DFT results

compound, system, method, remark, Marcus capture barrier (hole capture at charge -1) [eV]
GaN (gallium mononitride), "Hᵢ–P(N) pair, net spin moment: 1 μB for charge 0, 0 μB for charge -1, metastable defect configuration for charge 0", DD-r2SCAN, "one charge is never the lowest (negative U); other motions may carry the capture; the carrier moves to other atoms on the way, and a lower barrier may exist; such barriers missed their lab check, and real ones can be far lower", 0.38